DFT results

transition-state theory on rev-vdW-DF2//r2SCAN+rVV10 gives the etch step (*Si)(*SiH)2Si• + PF5(g) → (*Si)(*SiH)2SiF + PF4(g) (the dangling bond taking F from PF5) on Si(110), with one H on each top Si atom (1.25 nm² cell) (remark: r2SCAN+rVV10 missed its lab check on barriers; semilocal DFT tends to lower or remove radicals' barriers) a log10 of the rate of crossing the barrier in s⁻¹ (from the gas at 1 Torr, per free site, 25 °C) of -1.6, a log10 of the rate of crossing the barrier in s⁻¹ (from the gas at 1 Torr, per free site, 250 °C) of -0.4, a log10 of the rate of crossing the barrier in s⁻¹ (from the gas at 1 Torr, per free site, 600 °C) of 0.5, a log10 of the rate constant of crossing the barrier in s⁻¹ (from the adsorbed state, 25 °C) of 6.2 and a log10 of the rate constant of crossing the barrier in s⁻¹ (from the adsorbed state, 250 °C) of 8.7.
r2SCAN on HSE06 geometries predicts that a vanadium-for-gallium substitution in GaAs (gallium arsenide) (charge 0, spin 1, about Td symmetry, nucleus: Ga with 4 As at 2.45 to 2.46 Å, 4.02 Å from the atom with the most spin, mean of 12 alike) (remark: the isotropic part lacks core polarization; in a test radical the isotropic part was over 25% off the all-electron value) has an isotropic ⁶⁹Ga hyperfine coupling a of 33.1 MHz and an axial ⁶⁹Ga hyperfine coupling b (A∥ = a + 2b) of 1.06 MHz.
r2SCAN predicts that a Ga atom (neighbours O at 1.81, 1.82, 1.84 and 1.92 Å; nearest metal Ga at 2.95 Å; 2.69 Å from the defect) at an O vacancy with two H 3.8 and 4.0 Å away (charge +1; as unbonded H and H on metal; the missing O was bonded to 3 Ga; the metals nearest to the vacant site are Ga at 1.7 Å, Ga at 2.1 Å, Ga at 2.5 Å, Ga at 3.0 Å and Ga at 3.4 Å) in a-Ga-Zn-O (cation ratio Ga:Zn = 5:1) (remark: a learned potential made the glass; this method's Ga and In couplings were 30 to 70% too small in two measured radicals; the isotropic part lacks core polarization; this form is never the stable one in HSE06) has an isotropic ⁶⁹Ga hyperfine coupling of -33.8 MHz, a principal ⁶⁹Ga hyperfine value (smallest in size) of -32.9 MHz, a principal ⁶⁹Ga hyperfine value (middle in size) of -33.9 MHz and a principal ⁶⁹Ga hyperfine value (largest in size) of -34.4 MHz.
r2SCAN-D4/SMD//B3LYP-D4 gives the aqueous reaction H4F2N2Si2 (SMILES F[Si]1(F)N[SiH2]N1) + H2O → SiF2(OH)(NHSiH2NH2) (1 mol dm⁻³ in pure water, undissociated forms, no explicit solvent) (remark: checked against only a few measurements) a Gibbs energy of reaction at 25 °C of -105.7 kJ/mol.
rev-vdW-DF2 predicts that an ordered monolayer of the carboxylic acid C7HF5O2 (R-COOH → RCOO* + ½ H2, R = pentafluorophenyl) on bare Ni(111) (2.75 molecules per nm², 1 per cell) (remark: not checked against measurements; uncertain by about 0.2 μB) has a change in the ferromagnetic slab's spin moment on coating of 0.0 μB per molecule.
rev-vdW-DF2 gives the band of the antisymmetric deformation of CH3 bonded to Al (2 modes per cell) at the reacting site after the step O-H* + AlMe3 → O-AlMe2* + CH4 on hydroxyl-terminated monoclinic HfO2(-111) with 2.3 terminal and 2.3 bridged OH per nm² (computational cell 1.3 nm² in area) (remark: such values missed their lab check in r2SCAN+rVV10; the product may have lower forms) a harmonic wavenumber (intensity-weighted mean) of 1402 cm-1.
transition-state theory on r2SCAN+rVV10 predicts that the reaction Si-O + H2 → Si-H + H-O of one molecule with one Si-O bond in borosilicate glass with four B to 15 Si (modelled as Si30B8O72) (at one 1.63 Å bond picked as typical, with the attacked Si bonded to 4 O, and the leaving O to 2 Si at an angle of 124° to the bond) (remark: not checked against measurements; the glass is a bond-switching model; no tunnelling or back reaction) has a log10 of the prefactor in s⁻¹ (including the zero-point term, 25 °C) of 8.4, a log10 of the rate constant in s⁻¹ (once the molecule is beside the bond, 400 °C) of -12.3, a log10 of the rate per bond in s⁻¹ (in equilibrium with the gas at 1 bar, 400 °C) of -14.2, a log10 of the prefactor in s⁻¹ (including the zero-point term, 400 °C) of 8.6, a log10 of the rate constant in s⁻¹ (once the molecule is beside the bond, 900 °C) of -3.5 and a log10 of the rate per bond in s⁻¹ (in equilibrium with the gas at 1 bar, 900 °C) of -5.3.
HSE06 on r2SCAN+rVV10 geometries predicts that o-HfO2 (Pca2_1) anion-doped with S on 1.56% of the anion sublattice (zero stress, Hf32O63S supercell, homogeneous switching via Pbcm with O atoms crossing the cation planes) (remark: not checked against measurements) has a switching barrier of 176.2 meV per formula unit.